Simulation summary

According to PET-MAD-S 1.6 (machine-learned potential), tetragonal Ti4NbVSi4 (No. 83) has a shear modulus (Hill average) of 110.7 GPa, a Young's modulus (Hill average) of 265.7 GPa, a highest zone-centre vibration of the computed cell of 465.7 cm⁻¹, an energy of mixing from Ti2NbSi2 and Ti2VSi2 in the P4/mbm structure of 4.609 meV/atom, a Poisson's ratio (Hill average) of 0.200 and a longitudinal speed of sound in a polycrystal of 7.694 km/s. At the r²SCAN level, monoclinic MgCu2SiS2TeSe (No. 8) shows a shear modulus (Hill average) of 27.72 GPa, a Young's modulus (Hill average) of 73.04 GPa, an energy of mixing from MgCu2SiS2Se2 and MgCu2SiS2Te2 in the Fmm2 structure of 3.522 meV/atom, a Poisson's ratio (Hill average) of 0.318, a longitudinal speed of sound in a polycrystal of 4.873 km/s and a transverse speed of sound in a polycrystal of 2.520 km/s. According to PET-OMat-S (machine-learned potential), monoclinic FeCoPt4Ni3 (No. 8) has a shear modulus (Hill average) of 94.86 GPa, a Young's modulus (Hill average) of 240.0 GPa, a highest zone-centre vibration of the computed cell of 243.6 cm⁻¹, an energy of mixing from Fe2Pt4Ni3 and Co2Pt4Ni3 in the C2/m structure of 0.391 meV/atom, a Poisson's ratio (Hill average) of 0.265 and a longitudinal speed of sound in a polycrystal of 4.418 km/s. At the MACE-MPA-0 (machine-learned potential) level, orthorhombic ZrIr6Al5 (No. 65) shows a shear modulus (Hill average) of 75.03 GPa, a Young's modulus (Hill average) of 204.6 GPa, a Poisson's ratio (Hill average) of 0.363, a longitudinal speed of sound in a polycrystal of 5.145 km/s, a transverse speed of sound in a polycrystal of 2.385 km/s and an elastic Debye temperature of 328.2 K.